Computed values

When CaVCrB₆ (Imm2) ((001) in-plane biaxial strain of -0.8%) is calculated with PET-OMAD-S (machine-learned potential), the E(ε) − E(0) is 1.478 meV per atom and the mean biaxial stress (tension positive) is -3.230 GPa.
When V₂Cu₅Pd (P-4m2) is calculated with r2SCAN meta-GGA, the heat of formation is 0.11 eV per atom.
We ran sX-LDA on Hg₂C (Fm-3m) and found that its computed band gap Eg is 0.00 eV.
When ordered ZrS₀.₅Se₁.₅ (Pm) is calculated with rev-vdW-DF2, the heat of formation is -1.45 eV per atom.